Calculated properties

Rh₂Ru₅ (space group C2/m, No. 12), (100) face, 13.2 Å film by MACE-MPA-0 (machine-learned potential) -> E_surf 2.63 J/m2
N-phase sodium niobium oxide, (112̄0) face, 8.1 Å film by MACE-MPA-0 (machine-learned potential) -> E_surf 0.83 J/m2
hafnium titanate (space group P2/c, No. 13), (001) face, 10.2 Å film by SevenNet-l3i5 (machine-learned potential) -> E_surf 1.03 J/m2
monoclinic trinickel tetraselenide, (110) face, 10.4 Å film by MACE-MPA-0 (machine-learned potential) -> E_surf 0.43 J/m2
hexagonal close-packed titanium, (0001) face, 9.2 Å film by DFT-PBEsol -> E_surf 2.16 J/m2; vs measured: Ti (P63/mmc): mean surface energy = 1.7 J/m²
CaBa (space group Pm3̄m, No. 221), (110) face, 19.6 Å film by PET-OMat-S (machine-learned potential) -> E_surf 0.24 J/m2
Au5CuSn6 (space group C2/m), (100) surface, 13.2 Å film by DFT (r2SCAN) (remark: doubtful: it includes the strain energy of another functional's geometry) -> E_surf 0.69 J/m2
Nb₃CN₂ (space group C2/m, No. 12), (100) face, 14.1 Å film by DFT (LDA) (remark: doubtful: it includes the strain energy of another functional's geometry) -> E_surf 3.36 J/m2